First-principles data

Within rVV10, an atomically thin sheet of orthorhombic dicopper sulfate (Fddd, No. 70) (layer number N = 1) is found to have an orientationally averaged effective hole mass (harmonic average) of 2.206 m₀.
Within DFT-PBE, an atomically thin sheet of diantimony tritelluride (in-plane strain ε_xx = ε_yy = -2%) is found to have a unit-cell parameter a of 4.224 Å and an out-of-plane distance between the outermost atoms of 7.551 Å.
Within DFT-PBEsol, monoclinic N2 Sc1 Y1 (C2/m, No. 12) is found to have a formation energy from the elements of -1.91 eV/atom.
Within DFT-PBE, the trigonal Ni1 Sn2 Zn1 (10-10) surface (P-3m1, No. 164) (t_film = 7.3 Å) is found to have a specific surface energy of 0.77 J m-2.
rhombohedral dichromium tritelluride (R-3, No. 148) was studied in PET-OMat-S (machine-learned potential), where its c44 equals 31.87 GPa.
monoclinic Ga3 In1 P2 Sb2 (Cm, No. 8) was studied in SevenNet-0 (machine-learned potential), where its K_0 equals 48 GPa.
AgAuPb8 (C222) was studied in SevenNet-l3i5 (machine-learned potential), where its formation energy from the elements equals -0.01 eV/atom.
Within RPBE, the orthorhombic B1 C5 Li1 (010) surface (Amm2, No. 38) (t_film = 3.8 Å) is found to have a density of states within about 0.2 eV of the Fermi energy of 0.175 states/eV per atom.